Simulation summary

## MoWCr2Ba4O12 in R-3m
DFT-r2SCAN results
V/N: 12.9 Å³ per atom